DFT results

amorphous phase of In-Ga-Zn-O with 3:2:1 cation stoichiometry, 13 O atoms (those within 4 Å of the defect) at an O vacancy (charge 0; the missing O was bonded to 3 In; nearest metals In at 1.7 Å, In at 2.0 Å, In at 2.3 Å, Ga at 3.0 Å and Ga at 3.5 Å) by r2SCAN (remark: not checked against measurements; a learned potential made the glass) => mean O 1s binding energy shift in the initial-state approximation, relative to the same atoms without the defect 0.08 eV
indium zinc oxide (amorphous, 2 In per 1 Zn), 19 O atoms (those within 4 Å of the defect) at an O vacancy with one H 3.3 Å away (charge -1; as H on metal; the missing O was bonded to 3 In and 1 Zn; the metals nearest to the vacant site are In at 1.8 Å, In at 1.9 Å, In at 2.0 Å, In at 3.4 Å and In at 3.5 Å) by r2SCAN (remark: not checked against measurements; a learned potential made the glass; metals trap two of the electrons, and in HSE06 such forms are almost never as stable as charge +1; without the cell's charged background, about 0.2 eV higher per unit of positive charge) => mean O 1s binding energy shift in the initial-state approximation, relative to the same atoms without the defect 0.03 eV
amorphous phase of In-Ga-Zn-O with 1:1:2 cation stoichiometry, 17 O atoms (those within 4 Å of the defect) at an O vacancy with one H 3.4 Å away (charge -1; as H on metal; the missing O was bonded to 1 Ga and 3 Zn; the metals nearest to the vacant site are Zn at 1.5 Å, Ga at 1.6 Å, Zn at 2.8 Å, Zn at 3.3 Å and Zn at 3.4 Å) by r2SCAN (remark: not checked against measurements; a learned potential made the glass; metals trap two of the electrons, and in HSE06 such forms are almost never as stable as charge +1; without the cell's charged background, about 0.2 eV higher per unit of positive charge) => mean O 1s binding energy shift in the initial-state approximation, relative to the same atoms without the defect 0.00 eV
amorphous phase of In-Ga-Zn-O with 1:2:1 cation stoichiometry, 11 O atoms (those within 4 Å of the defect) at an O vacancy (charge 0; the missing O was bonded to 1 In and 3 Ga; nearest metals Ga at 1.4 Å, In at 2.0 Å, Ga at 2.3 Å, Ga at 2.6 Å and Ga at 3.5 Å) by r2SCAN (remark: not checked against measurements; a learned potential made the glass) => mean O 1s binding energy shift in the initial-state approximation, relative to the same atoms without the defect -0.03 eV
gallium zinc oxide (amorphous, 1 Ga per 1 Zn), 12 O atoms (those within 4 Å of the defect) at interstitial H (charge -1; as H on metal; nearest metals Ga at 1.6 Å, Zn at 2.2 Å, Ga at 2.5 Å, Zn at 2.9 Å and Zn at 3.0 Å) by r2SCAN (remark: not checked against measurements; a learned potential made the glass; usually not the lowest form at this charge; without the cell's charged background, about 0.2 eV higher per unit of positive charge) => mean O 1s binding energy shift in the initial-state approximation, relative to the same atoms without the defect -0.15 eV
gallium zinc oxide (amorphous, 2 Ga per 1 Zn), 11 non-hydroxyl O atoms (those within 4 Å of the defect) at interstitial H (charge +1; as a hydroxyl; nearest metals Zn at 2.3 Å, Ga at 2.4 Å, Ga at 2.9 Å, Zn at 3.0 Å and Ga at 3.1 Å) by r2SCAN (remark: not checked against measurements; a learned potential made the glass; includes a lasting rearrangement of the glass; without the cell's charged background, about 0.2 eV higher per unit of positive charge) => mean O 1s binding energy shift in the initial-state approximation, relative to the same atoms without the defect 0.07 eV
gallium zinc oxide (amorphous, 1 Ga per 2 Zn), 11 O atoms (those within 4 Å of the defect) at an O vacancy (charge +2; the missing O was bonded to 1 Ga and 2 Zn; nearest metals Zn at 2.3 Å, Zn at 2.6 Å, Ga at 2.9 Å, Zn at 3.1 Å and Zn at 3.1 Å) by r2SCAN (remark: not checked against measurements; a learned potential made the glass; without the cell's charged background, about 0.2 eV higher per unit of positive charge) => mean O 1s binding energy shift in the initial-state approximation, relative to the same atoms without the defect 0.11 eV
amorphous phase of In-Ga-Zn-O with 1:4:1 cation stoichiometry, 102 O atoms, defect-free, quenched sample 4 by r2SCAN (remark: not checked against measurements; a learned potential made the glass) => initial-state O 1s BE shift vs. the overall O mean, averaged over the 18 atoms with 2 Ga and 1 Zn nearest neighbors -0.15 eV, initial-state O 1s core-level shift (CLS) from the mean binding energy of all O sites, averaged over the 26 with 3 Ga nearest neighbours 0.25 eV, initial-state O 1s BE shift vs. the overall O mean, averaged over the 3 atoms with 2 In and 1 Ga nearest neighbors -0.51 eV, initial-state O 1s BE shift vs. the overall O mean, averaged over the 3 atoms with 2 In and 2 Ga nearest neighbors 0.18 eV, average O 1s binding energy of the 4 atoms bound to 2 In, 1 Ga and 1 Zn relative to that of all O atoms (initial-state approximation) 0.05 eV, initial-state O 1s BE shift vs. the overall O mean, averaged over the 22 atoms with 1 In and 2 Ga nearest neighbors -0.16 eV
amorphous phase of In-Ga-Zn-O with 2:1:3 cation stoichiometry, 14 O atoms (those within 4 Å of the defect) at an O vacancy holding two H (charge 0; as two H on metals; the missing O was bonded to 3 In and 1 Zn; nearest metals In at 2.0 Å, Zn at 2.3 Å, In at 2.5 Å, In at 2.5 Å and Zn at 2.6 Å) by r2SCAN (remark: not checked against measurements; a learned potential made the glass) => mean O 1s binding energy shift in the initial-state approximation, relative to the same atoms without the defect 0.02 eV
amorphous phase of In-Ga-Zn-O with 4:1:1 cation stoichiometry, 13 O atoms (those within 4 Å of the defect) at an O vacancy holding one H (charge -1; as H on metal; the missing O was bonded to 3 In and 1 Zn; nearest metals In at 1.9 Å, Zn at 2.2 Å, In at 2.3 Å, In at 2.5 Å and Ga at 3.2 Å) by r2SCAN (remark: not checked against measurements; a learned potential made the glass; it may ionize in a larger cell; metals trap two of the electrons, and in HSE06 such forms are almost never as stable as charge +1; without the cell's charged background, about 0.2 eV higher per unit of positive charge) => mean O 1s binding energy shift in the initial-state approximation, relative to the same atoms without the defect -0.13 eV
amorphous phase of In-Ga-Zn-O with 1:3:2 cation stoichiometry, 19 non-hydroxyl O atoms (those within 4 Å of the defect) at an O vacancy holding two H (charge +2; as one H on metal and a hydroxyl; the missing O was bonded to 2 Ga and 2 Zn; nearest metals Zn at 1.5 Å, Ga at 1.9 Å, Zn at 2.2 Å, Ga at 2.3 Å and Ga at 3.3 Å) by r2SCAN (remark: not checked against measurements; a learned potential made the glass; without the cell's charged background, about 0.2 eV higher per unit of positive charge) => mean O 1s binding energy shift in the initial-state approximation, relative to the same atoms without the defect 0.06 eV
amorphous phase of InGaZnO$_{4}$ (3 K/ps quench), 13 non-hydroxyl O atoms (those within 4 Å of the defect) at interstitial H (charge +1; as a hydroxyl; nearest metals Ga at 2.4 Å, Zn at 2.5 Å, In at 2.9 Å, Zn at 3.0 Å and Ga at 3.3 Å) by r2SCAN (remark: not checked against measurements; a learned potential made the glass; without the cell's charged background, about 0.2 eV higher per unit of positive charge) => mean O 1s binding energy shift in the initial-state approximation, relative to the same atoms without the defect 0.03 eV
indium gallium oxide (amorphous, 1 In per 2 Ga), 14 O atoms (those within 4 Å of the defect) at an O vacancy (charge +2; the missing O was bonded to 3 Ga; nearest metals Ga at 1.9 Å, Ga at 2.2 Å, Ga at 2.6 Å, In at 2.8 Å and Ga at 3.1 Å) by r2SCAN (remark: not checked against measurements; a learned potential made the glass; includes a lasting rearrangement of the glass; without the cell's charged background, about 0.2 eV higher per unit of positive charge) => mean O 1s binding energy shift in the initial-state approximation, relative to the same atoms without the defect 0.03 eV
indium gallium oxide (amorphous, 2 In per 1 Ga), 12 O atoms (those within 4 Å of the defect) at an O vacancy (charge +2; the missing O was bonded to 3 Ga; nearest metals Ga at 2.2 Å, Ga at 2.5 Å, Ga at 2.6 Å, Ga at 2.8 Å and Ga at 3.1 Å) by r2SCAN (remark: not checked against measurements; a learned potential made the glass; the structure isn't a minimum in HSE06; without the cell's charged background, about 0.2 eV higher per unit of positive charge) => mean O 1s binding energy shift in the initial-state approximation, relative to the same atoms without the defect 0.11 eV